Simulation summary

[r²SCAN] orthorhombic Hf1 Ni1 Ru5 Zn1 [#38]: V/N = 14 A^3/atom
[PET-OMAD-S (machine-learned potential)] In3AlNP3 [Cm]: V/N = 22 A^3/atom
[GAM] Si11Ge [C2]: V/N = 18 A^3/atom
[HSE] monoclinic Ag2 As1 Cu4 P1 S8 [#6]: V/N = 19 A^3/atom
[r²SCAN] monoclinic C3 Hf1 N1 V2 Zr1 [#10]: V/N = 11 A^3/atom
[r²SCAN] tetragonal Au1 Co2 Zr3 [#123]: V/N = 18 A^3/atom
[r²SCAN] LaYNi7 [R3m]: V/N = 14 A^3/atom
[EAM (force field)] Co3PdNi [Cmcm]: V/N = 12 A^3/atom